DFT results

C26H22Cu3N8O10 (space group P-1, #2) was studied in DFT-HSE06, where its maximum absolute site-projected moment within Cu spheres equals 0.74 Bohr magnetons. NpGaPbCl6 (space group P-31c, #163) was studied in r²SCAN+U, where its Np spin moment magnitude (with SOC) equals 3.57 Bohr magnetons and its total spin moment (SOC included) equals 3.88 μB per formula unit. Within r²SCAN shifted to the HSE06 gap, SrBa2O3 (space group Fddd, #70) is found to have a lowest photon energy with direct absorption coefficient α_dir ≥ 1 μm⁻¹ of 3.83 eV, a computed onset energy in excess of the band gap E_g of 0.16 eV, a lowest photon energy with direct absorption coefficient α_dir ≥ 10 μm⁻¹ of 4.94 eV, a direct absorption coefficient at 589 nm of 0.00 per μm and a η_max of an ideal 0.5 μm thick solar cell (direct transitions only) of 0.3 %. IrNiBaGe2 (space group I-4m2, #119) was studied in DFT-r2SCAN, where its n(Ba 5p) per atom summed over filled states equals 6.0, its DOS-weighted average of E − E_F over occupied Ba 5p states equals -14.16 eV, its n(Ni 3d) per atom summed over filled states equals 8.9, its DOS-weighted average of E − E_F over occupied Ni 3d states equals -2.26 eV, its n(Ir 5d) per atom summed over filled states equals 8.1 and its DOS-weighted average of E − E_F over occupied Ir 5d states equals -3.46 eV. Ta4FeCoO12 (space group Cmmm, #65) was studied in r²SCAN+U, where its largest on-site spin moment (sphere-integrated) equals 3.48 Bohr magnetons. Mg2ZrPd9 (space group P4/mmm) was studied in DFT-r2SCAN, where its magnitude of C_Q(Zr) equals 3.10 MHz and its highest-frequency Zr NQR line equals 0.931 MHz. Within DFT-r2SCAN, CaYCo (space group Cmcm) is found to have a net magnetic moment μ of 0.00 μB/atom. ZrGeTeSe3 (space group Cmc2_1, #36) was studied in r²SCAN+rVV10, where its computed SOC-corrected minimum direct gap equals 0.56 eV. Within DFT-r2SCAN, In13Au9Sr4 (space group P-6m2, #187) is found to have a n(Au 5d) per atom summed over filled states of 9.6, a DOS-weighted average of E − E_F over occupied Au 5d states of -4.97 eV, a n(In 5s) per atom summed over filled states of 1.3, a DOS-weighted average of E − E_F over occupied In 5s states of -5.55 eV, a n(In 5p) per atom summed over filled states of 2.3 and a DOS-weighted average of E − E_F over occupied In 5p states of -3.22 eV. Within r²SCAN+U shifted to the HSE06 gap, URa2F8 (space group C2/m, #12) is found to have a refractive index in the long-wavelength limit of 1.60, a high-frequency relative permittivity of 2.57, a real refractive index (589 nm) of 1.61, a Δn (long-wavelength limit) of 0.009, a refractive-index anisotropy at 589 nm of 0.009 and a V-number of 80. The 119Sn Mössbauer spectrum of Sc6Ag5Sn (space group Immm) was studied in DFT-r2SCAN, where its δ_IS (Sn, rel. to CaSnO3 or SnO2) equals 1.83 mm/s, its quadrupole splitting ΔE_Q of Sn equals 0.14 mm/s, its EFG V_zz (Sn) equals -1.56 ×10²¹ V/m² and its quadrupole asymmetry parameter for tin equals 0.81. YGaAl4 (space group Immm) was studied in DFT-r2SCAN, where its ρλ along the worst axis equals 13.7 ×10⁻¹⁶ Ω m². K2HfI6O18 (space group R-3, #148) was studied in DFT-r2SCAN, where its EFG V_zz (K) equals 1.43 ×10²¹ V/m², its quadrupole asymmetry parameter for potassium equals 0.00, its magnitude of C_Q(K) equals 2.08 MHz, its highest-frequency K NQR line equals 1.04 MHz, its EFG V_zz (Hf) equals -2.97 ×10²¹ V/m² and its quadrupole asymmetry parameter for hafnium equals 0.00. Mn2TiSe3 (space group Pm) was studied in r²SCAN+rVV10, where its shortest Ti–Se distance equals 2.49 Å and its shortest Mn–Se distance equals 2.50 Å. In6Y2La (space group P6/mmm, #191) was studied in DFT-r2SCAN, where its average QTAIM charge of La equals 1.16 e, its average QTAIM charge of Y equals 1.42 e and its average QTAIM charge of In equals -0.67 e. VNb2Sb (space group Ama2, #40) was studied in DFT-r2SCAN, where its shortest Nb–V distance equals 2.57 Å, its shortest Nb–Nb distance equals 2.60 Å and its shortest V–Sb distance equals 2.84 Å.